Simulation summary

r2SCAN run on ScPd₄H₂ (I4/m, #87) finished: ΔE_f = -0.4 eV atom⁻¹
r2SCAN run on PrLuO₃ perovskite finished: ΔE_f = -3.7 eV atom⁻¹
rev-vdW-DF2 run on (NO₂)H₃F₄ (Cm, #8) finished: ΔE_f = -1.2 eV atom⁻¹
r2SCAN run on kiddcreekite (Cu₆SnWS₈) finished: ΔE_f = -0.5 eV atom⁻¹
PBEsol run on MgN₆ (magnesium azide) (P6₃/m, #176) finished: ΔE_f = 0.1 eV atom⁻¹
r2SCAN+rVV10 run on ScTaO₂F₄ (Amm2, #38) finished: ΔE_f = -3.7 eV atom⁻¹
r2SCAN+U run on CsLiMoO₄ (cesium lithium molybdate) (P3, #143) finished: ΔE_f = -2.2 eV atom⁻¹
r2SCAN run on LiAuAl₂ (Fm3̄m, #225) finished: ΔE_f = -0.4 eV atom⁻¹